| Compound | System | Theory | Remark | Fracture-surface segregation energy of a solute from a substitutional site in bulk Ir to the Si3N4 fracture surface, negative if bound [eV] |
|---|---|---|---|---|
| Mn at the coincidence interface of Ir(111) with β-Si3N4(0001) | one solute atom per 1.60 nm², matched at 25:3 surface cells, rotated by 30°, Si3N4 strained by 3.2% and 3.2% | DFT-r2SCAN | not checked against measurements; an idealized interface, with no sites tried inside the Si3N4; includes a transfer of charge that parted faces wouldn't have | 0.05 |